Simulation summary

compound & space group & theory & remark & energy of mixing from AlGaN2 and AlInN2 in the P3m1 structure [meV/atom] \\
\hline
Al4InGa3N8 & Cm & HSE06 & doubtful: it includes the strain energy of another functional's geometry & 10.45 \\
Al4In3GaN8 & Cm, No. 8 & HSE06 & doubtful: it includes the strain energy of another functional's geometry & 10.20 \\